Simulation summary

SiP₂O₇ [P6₃/mmc] by PBE -> mass density 2.56 g/cc, formation energy with respect to competing phases 39 meV per atom, cohesive energy Ec 5.57 eV per atom; vs measured: SiP2O7 (AIII, monoclinic, P21/c): density = 3.046 g/cm³ (single crystal, X-ray density, X-ray diffraction)
DyAlO₃ perovskite by PBE -> ΔEf -3.30 eV per atom; vs measured: formation enthalpy = -1794.6 kJ/mol (perovskite, 298 K)
Na₄CuNiS₄ [P1̄] by r2SCAN -> net magnetic moment μ 0.00 Bohr magnetons per atom
KLi2Sb [Pmmn] by PBE -> calculated VBM–CBM gap 0.87 eV
layered perovskite Ag₂La₂Ti₃O₁₀ by PBE -> ΔEf -2.65 eV per atom
BaBe₂Sb₂ [P3̄m1] by r2SCAN -> mass density 5.20 g/cc, formation energy with respect to competing phases 136 meV per atom, cohesive energy Ec 3.35 eV per atom
SrZnAsF [P4/nmm] by r2SCAN -> cell volume per atom 19.1 Å³/atom
K₂S₂O₇ [P1] by HSE06 -> ΔEf -1.72 eV per atom; vs measured: K2S2O7 (C2/c): formation enthalpy = -1986.6 kJ/mol (298 K)
KMn₄PCl₆ [F4̄3m] by r2SCAN+U -> cell volume per atom 30.1 Å³/atom
Ag2FeTeO6 [P1] by r2SCAN -> mass density 6.38 g/cc, formation energy with respect to competing phases 12 meV per atom, cohesive energy Ec 3.88 eV per atom
NaPtSb [P4/nmm], nonmagnetic calculation by r2SCAN -> mass density 7.91 g/cc, cohesive energy Ec 3.58 eV per atom, DOS at EF 0.53 per eV per atom
EuGdO₂Br [C2/m] by PBE -> net magnetic moment μ 0.00 Bohr magnetons per atom